First-principles data

formula  symmetry  system  functional  remark  result
(10-10) MnNiSe2 surface  P-3m1  9.4 Å thick film  r2SCAN+rVV10  -  density of states N(E) averaged over approximately EF ± 0.2 eV 0.678 states/eV per atom; spin polarization ratio near the Fermi energy -7.81 %; max. atomic spin moment ms 4.526 Bohr magnetons
MgV2O2F8  -  neutral V vacancy in a sheet, 26-atom cell  SOGGA  -  total spin magnetic moment of the cell 1 Bohr magnetons; max. atomic spin moment ms 0.377 Bohr magnetons
ordered Ba3Mo0.5W1.5O9  R3  -  DFT-PBEsol  -  average volume per atom 14.6 Å^3/atom
In4GaP2Sb3  P1  neutral In vacancy (site 2 of 4), 30-atom cell, from the pure elements  r2SCAN+D3(BJ)  doubtful  defect formation enthalpy ΔHf 3.52 eV
(100) Pb3SnSe4 surface  I4/mmm  6.1 Å thick film  BEEF-vdW  -  E_vac − E_CBM 3.18 eV
chalcopyrite CuBSe2  I-42d  (110) surface, 7.4 Å film  DFT-PBEsol  -  surface energy σ 0.35 J m⁻²
Ga2AlN3  P31m  Sn_Ga (site 1 of 2), 1-in-12 replacement  vdW-DF2  doubtful: it includes the strain energy of another functional's geometry  substitution energy 3.49 eV
WMo2Si6  Fmmm  -  TASK  -  density of states N(E) averaged over approximately EF ± 0.2 eV 0.059 states/eV per atom
ordered Ta0.25Nb0.75Co2  P3m1  neutral V_Co (site 2 of 4), supercell of 36 atoms  DFT-r2SCAN  -  density of states N(E) averaged over approximately EF ± 0.4 eV 1.134 states/eV per atom; spin polarization ratio near the Fermi energy -15.65 %; total spin magnetic moment of the cell 43.2 Bohr magnetons; max. atomic spin moment ms 1.822 Bohr magnetons
WRhPt  I4mm  -  PET-OMat-S (machine-learned potential)  without LO-TO splitting  top zone-centre optical mode 215 cm⁻¹
Ba2MgPd4In3  P-4m2  -  DFT-r2SCAN  -  length of lattice vector a 4.798 Å; c 10.67 Å
Zr3N2  Immm  -  DFT-PBEsol  -  average volume per atom 14.3 Å^3/atom
Y2CoAl  P4/mmm  -  DFT-PBEsol  -  average volume per atom 20.5 Å^3/atom
(100) Pd5Au surface  Cmmm  7.8 Å thick film  DFT-HSE06  -  density of states N(E) averaged over approximately EF ± 0.2 eV 0.915 states/eV per atom
Mg2Ti4CN  P-3m1  (11-20) surface, 7.6 Å film  SOGGA  doubtful: it includes the strain energy of another functional's geometry  surface energy σ 2.21 J m⁻²
NbW4Mo2  Fmm2  (010) surface, 8.9 Å film  rev-vdW-DF2  doubtful: it includes the strain energy of another functional's geometry  surface energy σ 3.31 J m⁻²